Q: What does r2SCAN+rVV10//rev-vdW-DF2 give for an adlayer of atomic Si on Si-terminated TaSi2(10-12) (1.53 nm² cell) (remark: not checked against measurements; the surface itself rearranges; at best metastable in rev-vdW-DF2)?
A: The E$_{f}$ per adsorbate at 15.7 nm⁻² (average, referenced to SiH$_{4}$(g) and H$_{2}$(g)) is -0.02 eV.

Task: estimate the scalar-relativistic ωB97M-V result for the isolated neutral Pd–Cs diatomic system (lowest-energy state found, zero impact parameter, as a function of c.m. collision energy) (remark: not checked against measurements).
Answer: minimum internuclear distance at a collision energy of 1 eV 2.027 Å, minimum internuclear distance at a collision energy of 3 eV 1.907 Å, minimum internuclear distance at a collision energy of 10 eV 1.711 Å, minimum internuclear distance at a collision energy of 30 eV 1.488 Å, minimum internuclear distance at a collision energy of 100 eV 1.223 Å and minimum internuclear distance at a collision energy of 300 eV 0.986 Å

Q: What does r2SCAN+rVV10 give for the band of the antisymmetric C-H stretch of CH3 bonded to N (4 modes per cell) at the reacting site after the step O-H* + O-Hf(NEtMe)3* → (O)2Hf(NEtMe)2* + HNEtMe (earlier: Hf(NEtMe)4 binds at O-H and loses NEtMe as HNEtMe) on amorphous SiO2 with 4.1 OH per nm² (1.5 nm² cell) (remark: such values missed their lab check in r2SCAN+rVV10; one small patch, and a learned potential made the glass; the product may have lower forms)?
A: The harmonic vibrational frequency of the band's lowest mode is 2993 cm-1, the harmonic vibrational frequency of the band's highest mode is 3048 cm-1, the harmonic vibrational wavenumber for light polarised along the surface normal is 3005 cm-1 and the harmonic vibrational wavenumber for polarisation in the surface plane is 3016 cm-1.

Task: estimate the optB86b-vdW result for a parallel bilayer of PtSe2 on HfSe2 in AbC AbC stacking (sites lettered from the bottom, anions in capitals, strained to a common lattice) (remark: not checked against measurements; sensitive to the choice of valence shells).
Answer: distance from the top atomic plane of the lower layer to the bottom atomic plane of the upper layer 2.911 Å

Task: estimate the r2SCAN on r2SCAN+rVV10 geometries result for a surface Ir atom (bonded to 9 Ir, and to Cl of the adsorbate; 0.1 Å above the adsorbate-free surface's top heavy atom; one of 2 alike) beside intact adsorbed ZrCl4 on pristine iridium (111) substrate (coverage = 0.98/nm2).
Answer: ground-state QTAIM charge of Ir 0.05 e and Bader atomic charge q(Ir) in the core-hole final state, hole charge counted -0.10 e

Q: What does DFT (r2SCAN) give for an O atom (of a hydroxyl; neighbours Ga at 1.84 Å (which has 4 O), Ga at 1.94 Å (3 O); H at 1.044 Å; 1.04 Å from the defect) at interstitial H (charge -1; as a hydroxyl; nearest metals Ga at 2.5 Å, Ga at 2.6 Å, Ga at 2.6 Å, Ga at 2.7 Å and Ga at 3.0 Å) in amorphous Ga$_{2}$O$_{3}$ (remark: not checked against measurements; a learned potential made the glass; metals trap two of the electrons, and in HSE06 such forms are almost never as stable as charge +1; without the cell's charged background, about 0.2 eV higher per unit of positive charge; with the core hole its sign may differ)?
A: The initial-state ΔBE(O 1s) vs. the O mean in the defect-free film is 0.01 eV and the initial-state O 1s core-level binding energy shift relative to the same atom in the defect-free structure is -0.51 eV.

Task: estimate the PBEsol ΔSCF on r2SCAN+rVV10 geometries result for an O atom (bonded to C; one of 3 alike) of intact adsorbed Mo(CO)6 on clean RuAl(110) slab (coverage = 1.00/nm2) (remark: not checked against measurements; at best metastable, as a reacted form is lower; a charge-transfer final state, so the main line may lie higher).
Answer: O 1s binding energy plus the adsorbate-free surface's work function, minus the 1s binding energy of O bonded to C in gaseous hexacarbonylmolybdenum -2.45 eV

Task: estimate the r2SCAN+rVV10 result for one Mg atom on free-standing monolayer h-BN with a Stone-Wales defect (where it lands from above) (remark: the atom heals the defect).
Answer: electrons lost by Mg according to Bader charge analysis 0.08 e, atomic moment of magnesium by Hirshfeld analysis 0.00 μ_B, total spin moment M$_{tot}$ 0 μ_B and shortest Mg-B distance 3.67 Å